Calculated properties

1. monoclinic scandium indium gallium oxide (ScInGa2O6) (Cm, no. 8): PBEsol (remark: doubtful: it includes the strain energy of another functional's geometry) formation energy referenced to the C2/m phases of InGaO3 and ScGaO3 5.520 meV per atom